- an extra F atom in amorphous Ru70Ta30, mean over cells, without zero-point energy: PBEsol on rescaled r2SCAN geometries (remark: not checked against measurements; the glass itself settled at a site, which makes this unsure; a most stable site has a host atom moved to another place, and a lower one may have been missed; a learned potential made the glass) E<sub>sol</sub> (most stable site, per atom, vs. F<sub>2</sub> gas) -1.66 eV
- additional Ar atom in a-TaN, mean of the supercells, without zero-point correction: RPBE on rescaled r2SCAN geometries (remark: not checked against measurements; a most stable site has a host atom moved to another place, and a lower one may have been missed; a learned potential made the glass) incorporation energy at the most stable site per atom, relative to Ar gas 4.03 eV
- additional B atom in a-Ta<sub>2</sub>N, mean of the supercells, without zero-point correction: r2SCAN (remark: not checked against measurements; a most stable site has a host atom moved to another place, and a lower one may have been missed; a site's energy may be too low, if the glass itself settled; a learned potential made the glass) solution energy at the most stable site per atom, relative to α-rhombohedral B -1.66 eV
- additional H atom in a-Ta<sub>4</sub>N, mean of the supercells, without zero-point correction: PBEsol on rescaled r2SCAN geometries (remark: not checked against measurements; a learned potential made the glass) E<sub>sol</sub> (most stable site, per atom, vs. H<sub>2</sub> gas) -0.66 eV
- an extra S atom in amorphous TaN, mean over cells, without zero-point energy: RPBE on rescaled r2SCAN geometries (remark: not checked against measurements; the glass itself settled at a site, which makes this unsure; a most stable site has a host atom moved to another place, and a lower one may have been missed; a cell of the glass isn't fully settled; a learned potential made the glass) absorption energy per atom at the most stable site relative to triplet-state S<sub>2</sub> gas -1.33 eV
- additional C atom in a-Ta<sub>4</sub>N<sub>5</sub>, single model, ground-state site, Ta neighbours (2.11, 2.19, 2.19, 2.27, 2.27 Å), ZPE not included: PBEsol on rescaled r2SCAN geometries (remark: not checked against measurements; a most stable site has a host atom moved to another place, and a lower one may have been missed; a learned potential made the glass) solution energy per atom at the lowest-energy site, referenced to diamond -0.29 eV
- additional O atom in a-Cu<sub>50</sub>Zr<sub>50</sub>, single model cell, deepest site, distances to Zr of 2.18, 2.23, 2.28, 2.34, 2.36, 2.49 Å, excluding zero-point vibrations: r2SCAN (remark: not checked against measurements; a learned potential made the glass) absorption energy per atom at the most stable site relative to triplet-state O<sub>2</sub> gas -5.88 eV
- additional F atom in a-Ta<sub>2</sub>N, one cell, most stable site, distances to neighboring Ta atoms 2.07, 2.09 and 2.51 Å, without ZPE correction: RPBE on rescaled r2SCAN geometries (remark: not checked against measurements; a site's energy may be too low, if the glass itself settled; a most stable site has a host atom moved to another place, and a lower one may have been missed; a learned potential made the glass) E<sub>sol</sub> (most stable site, per atom, vs. F<sub>2</sub> gas) -3.09 eV
- an extra O atom in amorphous W2C, in one cell, at the most stable site, with nearby atoms W 2.08, W 2.14, W 2.14, W 2.15 Å away, without zero-point energy: r2SCAN (remark: not checked against measurements; a learned potential made the glass) absorption energy per atom at the most stable site relative to triplet-state O<sub>2</sub> gas -2.52 eV
- an extra C atom in amorphous W64B20N16, in one cell, at the most stable site, with nearby atoms B 1.63, W 2.22, W 2.23, W 2.28, W 2.32, W 2.33, W 2.33 Å away, without zero-point energy: r2SCAN (remark: not checked against measurements; a site's energy may be too low, if the glass itself settled; a most stable site has a host atom moved to another place, and a lower one may have been missed; a learned potential made the glass) solution energy per atom at the lowest-energy site, referenced to diamond -0.37 eV
- additional Ar atom in a-Ta<sub>2</sub>N, mean of the supercells, without zero-point correction: PBEsol on rescaled r2SCAN geometries (remark: not checked against measurements; the glass itself settled at a site, which makes this unsure; a most stable site has a host atom moved to another place, and a lower one may have been missed; a site's energy may be too low, if the glass itself settled; a learned potential made the glass) incorporation energy at the most stable site per atom, relative to Ar gas 3.44 eV
- additional O atom in a-TiSi, single cell, lowest-energy site, Ti neighbors at 1.99, 2.01, 2.01 and 2.03 Å, no ZPE: PBEsol on rescaled r2SCAN geometries (remark: not checked against measurements; a site's energy may be too low, if the glass itself settled; a most stable site has a host atom moved to another place, and a lower one may have been missed; a learned potential made the glass) absorption energy per atom at the most stable site relative to triplet-state O<sub>2</sub> gas -4.15 eV
- an extra Cl atom in amorphous Ta50C25N25, mean over cells, without zero-point energy: RPBE on rescaled r2SCAN geometries (remark: not checked against measurements; a site's energy may be too low, if the glass itself settled; a most stable site has a host atom moved to another place, and a lower one may have been missed; the glass itself settled at a site, which makes this unsure; a learned potential made the glass) E<sub>sol</sub> (most stable site, per atom, vs. Cl<sub>2</sub> gas) -0.20 eV
- additional Cl atom in a-W<sub>4</sub>N, in one cell, at the most stable site, with nearby atoms W 2.41, W 2.44, W 2.46, W 2.54, N 2.76, W 2.91, W 2.94 Å away, without zero-point energy: r2SCAN (remark: not checked against measurements; a most stable site has a host atom moved to another place, and a lower one may have been missed; a learned potential made the glass) E<sub>sol</sub> (most stable site, per atom, vs. Cl<sub>2</sub> gas) 1.03 eV
- additional N atom in a-Al<sub>60</sub>Ti<sub>40</sub>, mean of the supercells, without zero-point correction: r2SCAN (remark: not checked against measurements; a learned potential made the glass) E<sub>sol</sub> (most stable site, per atom, vs. N<sub>2</sub> gas) -2.97 eV
- additional He atom in a-TaN, in one cell, at the most stable site, with nearby atoms N 2.16, N 2.30, N 2.33, N 2.41, Ta 2.49, Ta 2.65, Ta 2.97, Ta 3.01, Ta 3.06, Ta 3.09 Å away, without zero-point energy: RPBE on rescaled r2SCAN geometries (remark: not checked against measurements; a learned potential made the glass) incorporation energy at the most stable site per atom, relative to He gas 1.10 eV
- additional N atom in a-Ti<sub>35</sub>Si<sub>22</sub>N<sub>43</sub>, in one cell, at the most stable site, with nearby atoms Si 1.69, Ti 1.98, Ti 2.04, Ti 2.11 Å away, without zero-point energy: RPBE on rescaled r2SCAN geometries (remark: not checked against measurements; a learned potential made the glass) E<sub>sol</sub> (most stable site, per atom, vs. N<sub>2</sub> gas) -1.05 eV
- an extra F atom in amorphous Ti35Si22N43, in one cell, at the most stable site, with nearby atoms Si 1.70, Ti 2.28, Ti 2.61, Ti 2.67 Å away, without zero-point energy: RPBE on rescaled r2SCAN geometries (remark: not checked against measurements; a site's energy may be too low, if the glass itself settled; a most stable site has a host atom moved to another place, and a lower one may have been missed; a learned potential made the glass) E<sub>sol</sub> (most stable site, per atom, vs. F<sub>2</sub> gas) -4.18 eV
- additional C atom in a-Ti<sub>35</sub>Si<sub>22</sub>N<sub>43</sub>, single cell, lowest-energy site, Si neighbors at 1.85, 1.85, 1.86 and 1.88 Å, no ZPE: RPBE on rescaled r2SCAN geometries (remark: not checked against measurements; a most stable site has a host atom moved to another place, and a lower one may have been missed; a learned potential made the glass) solution energy per atom at the lowest-energy site, referenced to diamond -0.01 eV
- additional S atom in a-Ta<sub>2</sub>N, in one cell, at the most stable site, with nearby atoms Ta 2.38, Ta 2.39, Ta 2.41, Ta 2.47, Ta 2.53, Ta 2.62, Ta 2.93 Å away, without zero-point energy: RPBE on rescaled r2SCAN geometries (remark: not checked against measurements; a most stable site has a host atom moved to another place, and a lower one may have been missed; a learned potential made the glass) absorption energy per atom at the most stable site relative to triplet-state S<sub>2</sub> gas -1.88 eV
- additional Ar atom in a-WSi<sub>2</sub>, in one cell, at the most stable site, with nearby atoms Si 2.72, Si 2.78, Si 2.86, Si 2.92, Si 3.05, Si 3.13, Si 3.37, W 3.37, Si 3.40, Si 3.42, Si 3.43, W 3.44, W 3.63, W 3.70, W 3.72, W 3.73, W 4.07, W 4.19 Å away, without zero-point energy: r2SCAN (remark: not checked against measurements; a site's energy may be too low, if the glass itself settled; a most stable site has a host atom moved to another place, and a lower one may have been missed; a learned potential made the glass) incorporation energy at the most stable site per atom, relative to Ar gas 3.76 eV
- additional F atom in a-Al<sub>60</sub>Ti<sub>40</sub>, single cell, lowest-energy site, Ti neighbors at 2.00, 2.03, 2.06 and 2.08 Å, no ZPE: r2SCAN (remark: not checked against measurements; a learned potential made the glass) E<sub>sol</sub> (most stable site, per atom, vs. F<sub>2</sub> gas) -3.83 eV
- additional B atom in a-Ta<sub>4</sub>N<sub>5</sub>, in one cell, at the most stable site, with nearby atoms N 1.46, Ta 2.15, Ta 2.22, Ta 2.29, Ta 2.30 Å away, without zero-point energy: PBEsol on rescaled r2SCAN geometries (remark: not checked against measurements; a learned potential made the glass) solution energy at the most stable site per atom, relative to α-rhombohedral B -0.71 eV
- additional He atom in a-Ti<sub>37</sub>Al<sub>27</sub>C<sub>36</sub>, in one cell, at the most stable site, with nearby atoms Ti 1.87, Al 2.41, Al 2.48 Å away, without zero-point energy: RPBE on rescaled r2SCAN geometries (remark: not checked against measurements; a learned potential made the glass) incorporation energy at the most stable site per atom, relative to He gas 1.72 eV